AlBAs2 (R3m), at 15 GPa by CHGNet 0.3.0 (machine-learned potential) (remark: without LO-TO splitting) -> top optical phonon 633 cm⁻¹
TaCoAl (Imma) by HSE06 (remark: without LO-TO splitting) -> top optical phonon 519 cm⁻¹
LuAu4In (Cmmm) by PBEsol (remark: without LO-TO splitting) -> top optical phonon 145 cm⁻¹
half-Heusler HfRhBi by PET-OMAD-S (machine-learned potential) (remark: without LO-TO splitting) -> top optical phonon 181 cm⁻¹